Within PBEsol on r2SCAN geometries, Pd dissolved in Ru$_2$Al$_3$ [I4/mmm, No. 139] (element-rich limits at μ$_i$ = μ$_i$(pure element) or where a vacancy formation energy reaches zero, other compounds neglected) (remark: the same calculation in r2SCAN missed its lab check; this route is in doubt) is found to have an equilibrium E$_a$ for Ru-vacancy-assisted diffusion from the ground-state site, Ru-rich of 5.57 eV, a Ru-rich equilibrium activation enthalpy of diffusion via V_Al, with its most stable site as the zero of energy of 3.73 eV, an Al-rich equilibrium activation enthalpy of diffusion via V_Ru, with its most stable site as the zero of energy of 3.89 eV and an equilibrium E$_a$ for Al-vacancy-assisted diffusion from the ground-state site, Al-rich of 7.65 eV.
Dissolved Mo in RuSi [Pm-3m] (rich limits set by the pure elements or spontaneous vacancies, ignoring other compounds) was studied in RPBE on r2SCAN geometries (remark: the same calculation in r2SCAN missed its lab check; may not be converged with the cell's size; this route is in doubt), where its equilibrium E$_a$ for Ru-vacancy-assisted diffusion from the ground-state site, Ru-rich equals 4.44 eV and its Si-rich equilibrium activation enthalpy of diffusion via V_Ru, with its most stable site as the zero of energy equals 3.97 eV.